Within HSE, Ge₅Te₆ (R3̄m, #166) is found to have a crystal density of 6.17 g/cc and a decomposition energy ΔEd (compound minus competing phases) of 53 meV atom⁻¹. Within r2SCAN+rVV10, Rh₇VSe₃₆Cl₂₄ (P1, #1) is found to have a crystal density of 4.19 g/cc, a decomposition energy ΔEd (compound minus competing phases) of 16 meV atom⁻¹ and a cohesive energy per atom of 3.07 eV per atom. Within r2SCAN+rVV10, AgZnInSe₃ (Cm, #8) is found to have a crystal density of 5.64 g/cc, a decomposition energy ΔEd (compound minus competing phases) of 18 meV atom⁻¹ and a cohesive energy per atom of 3.19 eV per atom. pyrochlore Lu₂V₂O₇ was studied in r2SCAN+U, where its crystal density equals 7.71 g/cc and its decomposition energy ΔEd (compound minus competing phases) equals 35 meV atom⁻¹.